PBEsol run on Ag2WSe4, V substituting for W in a sheet, 1 in 4 (remark: doubtful) finished: net spin moment of the cell = 0.499 μB, largest spin moment on one atom = 0.050 μB
r2SCAN run on chalcopyrite zinc tin arsenide, substitutional Au impurity at the Sn site, 10% Au doping (remark: doubtful: the moment doesn't fit the electron count, so bands are partly filled on this k-mesh) finished: net spin moment of the cell = 0.750 μB, largest spin moment on one atom = 0.098 μB
r2SCAN run on Ga3AlNP3 (space group P3m1), neutral Ga interstitial, 32-atom cell (remark: doubtful) finished: net spin moment of the cell = 0.112 μB, largest spin moment on one atom = 0.030 μB
r²SCAN+D4 run on MgAu2O4 (space group C2/c), neutral vacant Mg site, 28-atom supercell finished: net spin moment of the cell = 1.998 μB, largest spin moment on one atom = 0.414 μB
r²SCAN+rVV10 run on Li2ZnGeSe4 (space group Pc), substitutional Ni impurity at the Li site (site 1 of 2), 1 out of 8 finished: net spin moment of the cell = 1 μB, largest spin moment on one atom = 0.941 μB
BEEF-vdW run on BaTiO3 (barium titanate) (space group P21/m), substitutional Sc impurity at the Ba site, 1 out of 6 finished: net spin moment of the cell = 1 μB, largest spin moment on one atom = 0.570 μB
PBEsol run on Rb2ZnPo2 (space group Ibam), substitutional B impurity at the Zn site, 1 out of 6 (remark: doubtful: the moment doesn't fit the electron count, so bands are partly filled on this k-mesh) finished: net spin moment of the cell = 0.889 μB, largest spin moment on one atom = 0.183 μB
r²SCAN+rVV10 run on Mg6TiO8 (space group Fm-3m), Na substituting for Mg, 1 in 24 finished: net spin moment of the cell = 1 μB, largest spin moment on one atom = 0.079 μB
r²SCAN-L run on inverse trirutile Cr2WO6, neutral W on the Cr site, 36-atom supercell (remark: not the ground state; doubtful: the moment doesn't fit the electron count, so bands are partly filled on this k-mesh) finished: net spin moment of the cell = 20.29 μB, largest spin moment on one atom = 2.801 μB
r2SCAN run on δ′-strontium metasilicate, substitutional In impurity at the Si site (site 1 of 2), 1 out of 8 finished: net spin moment of the cell = 1 μB, largest spin moment on one atom = 0.711 μB
r2SCAN run on ilmenite-type magnesium metagermanate (space group R-3), substitutional Au impurity at the Ge site, 1 out of 14 finished: net spin moment of the cell = 1 μB, largest spin moment on one atom = 0.380 μB
LDA run on ScCrS3 (space group R-3), substitutional Ca impurity at the Sc site, 1 out of 6 finished: net spin moment of the cell = 17 μB, largest spin moment on one atom = 2.794 μB
PBEsol+SOC run on Sr3YRhO6 (space group R-3c), substitutional Eu impurity at the Y site, 1 out of 4 finished: net spin moment of the cell = 5.967 μB, largest spin moment on one atom = 6.073 μB, largest orbital moment on one atom, in size = 0.626 μB
r2SCAN run on Rb3FeO3 (space group C2/m), N substituting for O (5-fold site), 1 in 12 finished: net spin moment of the cell = 1 μB, largest spin moment on one atom = 3.674 μB
PBEsol+D3(BJ) run on Rb3AuI2 (space group I4/mmm), neutral H in an interstitial position, 30-atom supercell finished: net spin moment of the cell = 1 μB, largest spin moment on one atom = 0.499 μB
r²SCAN+D3(BJ) run on In5GaTeSe5 (space group P3m1), neutral In vacancy (site 1 of 5), 36-atom cell (remark: doubtful: the moment doesn't fit the electron count, so bands are partly filled on this k-mesh) finished: net spin moment of the cell = 0.750 μB, largest spin moment on one atom = 0.104 μB